Simulation summary

With GFN1-xTB (tight binding), we obtain for a nanosheet of Se4TiZr (-1.6% in-plane biaxial strain) an energy difference ΔE with respect to the unstrained lattice of 3.077 meV atom⁻¹ and a mean in-plane 2D stress (positive = tensile) of -0.730 N/m.
With PET-OMat-S (machine-learned potential), we obtain for InGa3AlP5 (R3m) (+2.25% biaxial strain in the (0001) plane) an energy difference ΔE with respect to the unstrained lattice of 10.66 meV atom⁻¹ and a mean in-plane stress σ_∥ (positive = tensile) of 3.335 GPa.
With SevenNet-0 (machine-learned potential), we obtain for GeS3SeSn (P1, #1) (-1% axial strain in the [001] direction) an energy difference ΔE with respect to the unstrained lattice of 0.172 meV atom⁻¹ and a stress along the uniaxial loading direction (positive for tension) of -0.185 GPa.
With PET-OMat-S (machine-learned potential), we obtain for RhPt (R-3m) (+3.38% shear strain between [0001] and [11-20]) an energy difference ΔE with respect to the unstrained lattice of 5.066 meV atom⁻¹ and a τ of 3.234 GPa.
With PET-OMat-S (machine-learned potential), we obtain for ScZrRu3Ni3 (P-4m2) (-0.8% uniaxial strain along [110]) an energy difference ΔE with respect to the unstrained lattice of 0.555 meV atom⁻¹ and a stress along the uniaxial loading direction (positive for tension) of -1.567 GPa.
Calculations on CdHgTe2 (P4/mmm, #123) (-0.75% axial strain in the [001] direction) with PET-OMat-S (machine-learned potential) yield an energy difference ΔE with respect to the unstrained lattice of 0.365 meV atom⁻¹ and a stress along the uniaxial loading direction (positive for tension) of -0.540 GPa.
Calculations on Ni2PdPtSi4 (Pm, #6) ((100) biaxial strain, ε = +2%) with CHGNet 0.3.0 (machine-learned potential) yield an energy difference ΔE with respect to the unstrained lattice of 2.762 meV atom⁻¹ and a mean in-plane stress σ_∥ (positive = tensile) of 1.408 GPa.
With PET-OMat-S (machine-learned potential), we obtain for wurtzite CdS (P63mc) (+0.75% biaxial strain in the (0001) plane) an energy difference ΔE with respect to the unstrained lattice of 0.801 meV atom⁻¹ and a mean in-plane stress σ_∥ (positive = tensile) of 0.647 GPa.
With PET-OMAD-S (machine-learned potential), we obtain for As5Ga3In2 (Imm2, #44) ((001) biaxial strain, ε = -1.6%) an energy difference ΔE with respect to the unstrained lattice of 3.383 meV atom⁻¹ and a mean in-plane stress σ_∥ (positive = tensile) of -1.384 GPa.
Calculations on FeRuS4 (P2/m, #10) ((010) biaxial strain, ε = +1.5%) with DFT (PBEsol) yield an energy difference ΔE with respect to the unstrained lattice of 6.582 meV atom⁻¹ and a mean in-plane stress σ_∥ (positive = tensile) of 5.037 GPa.
Calculations on Mg2O5Zn3 (R3m, #160) ((0001) biaxial strain, ε = +1.6%) with PET-OMat-S (machine-learned potential) yield an energy difference ΔE with respect to the unstrained lattice of 4.606 meV atom⁻¹ and a mean in-plane stress σ_∥ (positive = tensile) of 3.689 GPa.
With vdW-DF-cx, we obtain for MoW (Cmmm, #65) ((100) biaxial strain, ε = +2%) (remark: doubtful: it includes the strain energy of another functional's geometry) an energy difference ΔE with respect to the unstrained lattice of 20.45 meV atom⁻¹.
Calculations on SiC (Cm) (+0.8% uniaxial strain along [010]) with MACE-MPA-0 (machine-learned potential) yield an energy difference ΔE with respect to the unstrained lattice of 0.435 meV atom⁻¹ and a stress along the uniaxial loading direction (positive for tension) of 1.596 GPa.
With r2SCAN meta-GGA, we obtain for GeS6SiSn (Cc, #9) ((001) in-plane biaxial strain of -3%, no out-of-plane cell relaxation) an energy difference ΔE with respect to the unstrained lattice of 9.260 meV atom⁻¹ and a mean in-plane stress σ_∥ (positive = tensile) of -2.040 GPa.
With PET-OMat-S (machine-learned potential), we obtain for Si4TiV (Amm2, #38) ((010) biaxial strain, ε = +2.4%) an energy difference ΔE with respect to the unstrained lattice of 9.285 meV atom⁻¹ and a mean in-plane stress σ_∥ (positive = tensile) of 4.727 GPa.
Calculations on MoS4W (P-6m2, #187) ((0001) biaxial strain, ε = +0.5%) with GFN1-xTB (tight binding) (remark: doubtful: it relaxed to a cell whose proportions differ from the given one's by over 8%) yield an energy difference ΔE with respect to the unstrained lattice of 0.570 meV atom⁻¹ and a mean in-plane stress σ_∥ (positive = tensile) of 1.046 GPa.
Calculations on Se7TeZn8 (R3m, #160) (+0.75% axial strain in the [0001] direction) with PET-OMat-S (machine-learned potential) yield an energy difference ΔE with respect to the unstrained lattice of 0.399 meV atom⁻¹ and a stress along the uniaxial loading direction (positive for tension) of 0.685 GPa.
With Tersoff (force field), we obtain for high quartz (silicon dioxide) ((10-10) in-plane biaxial strain of +2.4%, no out-of-plane cell relaxation) an energy difference ΔE with respect to the unstrained lattice of 12.94 meV atom⁻¹ and a mean in-plane stress σ_∥ (positive = tensile) of 5.821 GPa.
Calculations on B4N3P (Pmm2) (+2.4% uniaxial strain along [010]) with GFN1-xTB (tight binding) yield an energy difference ΔE with respect to the unstrained lattice of 7.292 meV atom⁻¹ and a stress along the uniaxial loading direction (positive for tension) of 13.10 GPa.
With PBE+D3(BJ), we obtain for GaInSe2 (R3m, #160) ((0001) biaxial strain, ε = -1%) an energy difference ΔE with respect to the unstrained lattice of 1.722 meV atom⁻¹ and a mean in-plane stress σ_∥ (positive = tensile) of -0.946 GPa.
With SevenNet-0+D3(BJ) (machine-learned potential), we obtain for CuSe2O5 (C2/c) (+1.5% biaxial strain in the (010) plane) (remark: not the ground state) an energy difference ΔE with respect to the unstrained lattice of 0.588 meV atom⁻¹ and a mean in-plane stress σ_∥ (positive = tensile) of 0.437 GPa.
With DFT-LDA, we obtain for columbite-type stannic oxide ((010) biaxial strain, ε = -2%) an energy difference ΔE with respect to the unstrained lattice of 8.984 meV atom⁻¹ and a mean in-plane stress σ_∥ (positive = tensile) of -6.102 GPa.
Calculations on Nb2WMo2 (R-3m) (-3% biaxial strain in the (0001) plane) with PET-OMAD-S (machine-learned potential) yield an energy difference ΔE with respect to the unstrained lattice of 24.45 meV atom⁻¹ and a mean in-plane stress σ_∥ (positive = tensile) of -8.271 GPa.
With MACE-MPA-0 (machine-learned potential), we obtain for Cu2GaO4Sc (P-3m1, #164) (-0.8% axial strain in the [0001] direction) an energy difference ΔE with respect to the unstrained lattice of 0.714 meV atom⁻¹ and a stress along the uniaxial loading direction (positive for tension) of -2.294 GPa.